[LAK on r2SCAN geometries] amorphous In-Ga mixed oxide with a molar In-to-Ga ratio of 1:2, In atom (bonded to 5 O; to 6 O without the defect; 2.44 Å from the defect) at an O vacancy holding one H (charge +1; as H on metal; the missing O was bonded to 2 In and 1 Ga; nearest metals Ga at 1.9 Å, In at 2.2 Å, In at 2.4 Å, Ga at 3.0 Å and Ga at 3.4 Å) (remark: such values missed their lab check, which had only other elements; a learned potential made the glass): quadrupole coupling C_Q of ¹¹⁵In = -112 MHz
[r²SCAN] amorphous indium gallium zinc oxide with an atomic ratio of In:Ga:Zn = 5:1:6, In atom (neighbours O at 2.06, 2.06, 2.14, 2.15 and 2.18 Å; nearest metal Zn at 3.18 Å; 2.43 Å from the defect) at interstitial H (charge +1; as a hydroxyl; nearest metals Zn at 2.3 Å, In at 2.4 Å, In at 2.5 Å, Zn at 2.6 Å and In at 3.0 Å) (remark: such values missed their lab check, which had only other elements; a learned potential made the glass): quadrupole coupling C_Q of ¹¹⁵In = 167 MHz, field-gradient asymmetry η = 0.66